DFT results

Crystal & Symmetry & Functional & Average volume per atom [Å³ per atom] \\
\hline
CaZnTeO5 & C2/c & DFT (r2SCAN) & 13.0 \\